- AlCuNiNb (F-43m): MACE-MPA-0 (machine-learned potential) incompressibility 175 GPa